Calculated properties

Q: What does r²SCAN give for LaAlF6 (space group Fm-3m)?
A: The average QTAIM atomic volume of La is 19.7 Å³, the average QTAIM atomic volume of Al is 3.0 Å³ and the average QTAIM atomic volume of F is 16.7 Å³.